Calculations on Co substituting for Si at the interstitial-type Frank partial in cubic Si [Fd-3m] (Burgers vector 1/3⟨111⟩, line along ⟨110⟩, fault plane (111), core structure: 5/7 ring, with every atom fourfold, one defect per 15.4 Å of line) with r2SCAN yield a distance from Co to its nearest atom (at the core, charge 0) of 2.16 Å, a Löwdin charge of Co (at the core, charge 0) of 0.48 e, a Hirshfeld moment of Co (at the core, charge 0) of 0.70 μB, a distance of its best site from the core's centre (charge 0) of 0.8 Å and an excess Voronoi volume of its best site in the clean core (charge 0) of -3.9 %.
Calculations on interstitial Co in amorphous SiO2 (q = +2, ensemble mean over amorphous models, lowest-energy site in each) with r2SCAN (remark: this method missed its lab check; a learned potential made the glass) yield a distance from Co to its nearest atom of 1.99 Å.
With r2SCAN, we obtain for an extra Co atom in amorphous HfO2 (charge +2, mean over cells' lowest sites) (remark: this method missed its lab check; a learned potential made the glass) a distance from Co to its nearest atom of 1.93 Å.
Calculations on an extra Co atom in amorphous GeSe2 (charge -1, mean over cells' lowest sites) with r2SCAN (remark: this method missed its lab check; a learned potential made the glass; the guest binds to a flaw of the glass in some cells; charge or spin leaves the guest in some cells) yield a distance from Co to its nearest atom of 2.28 Å.
With RPBE, we obtain for substitutional Co on the Ni site at the 1/2⟨110⟩ edge dislocation in cubic Ni [Fm-3m] (b = 1/2⟨110⟩, ξ ∥ ⟨112⟩, (111) glide plane, defect repeated periodically every 8.7 Å along the line) a distance from Co to its nearest atom (in the bulk) of 2.51 Å, a Löwdin charge of Co (in the bulk) of 0.27 e and a Hirshfeld moment of Co (in the bulk) of 1.79 μB.
Calculations on an extra Co atom in amorphous Al2O3 (charge -1, mean over cells' lowest sites) with r2SCAN (remark: this method missed its lab check; a learned potential made the glass) yield a distance from Co to its nearest atom of 2.03 Å.
Calculations on Co on Ge's site at the 30° Shockley partial in Ge [Fd-3m] (Burgers vector 1/6⟨112⟩, line along ⟨110⟩, glide plane (111), core structure: glide set, with its core atoms paired along the line, one defect per 16.1 Å of line) with r2SCAN yield a distance from Co to its nearest atom (at the core, charge -1) of 2.36 Å, a Löwdin charge of Co (at the core, charge -1) of 0.71 e, a Hirshfeld moment of Co (at the core, charge -1) of 1.73 μB, a distance of its best site from the core's centre (charge -1) of 2.1 Å and an excess Voronoi volume of its best site in the clean core (charge -1) of 8.5 %.
With r2SCAN, we obtain for cobalt interstitial in hydrogenated silicon nitride glass (SiN:H), 20 at.% hydrogen (q = 0, ensemble mean over amorphous models, lowest-energy site in each) (remark: this method missed its lab check; the glass is a bond-switching model) a distance from Co to its nearest atom of 1.55 Å.
With PBEsol, we obtain for Co on Ru's site at the basal ⟨a⟩ edge dislocation in Ru [P63/mmc] (Burgers vector 1/3⟨11-20⟩, line along ⟨1-100⟩, glide plane (0001), one defect per 9.3 Å of line) a distance from Co to its nearest atom (at the core) of 2.44 Å, a Löwdin charge of Co (at the core) of 0.35 e, a distance of its best site from the core's centre of 1.6 Å and an excess Voronoi volume of its best site in the clean core of -2.6 %.
With PBEsol, we obtain for substitutional Co on the Cu site at the 1/2⟨110⟩ edge dislocation in cubic Cu [Fm-3m] (b = 1/2⟨110⟩, ξ ∥ ⟨112⟩, (111) glide plane, defect repeated periodically every 8.7 Å along the line) a distance from Co to its nearest atom (at the core) of 2.43 Å, a Löwdin charge of Co (at the core) of -0.04 e, a Hirshfeld moment of Co (at the core) of 1.01 μB, a distance of its best site from the core's centre of 5.6 Å and an excess Voronoi volume of its best site in the clean core of -2.6 %.
With PBEsol, we obtain for substitutional Co on the W site at the 1/2⟨111⟩ edge dislocation in cubic W [Im-3m] (b = 1/2⟨111⟩, ξ ∥ ⟨112⟩, (110) glide plane, defect repeated periodically every 7.7 Å along the line) a distance from Co to its nearest atom (in the bulk) of 2.72 Å, a Löwdin charge of Co (in the bulk) of 0.50 e and a Hirshfeld moment of Co (in the bulk) of 1.40 μB.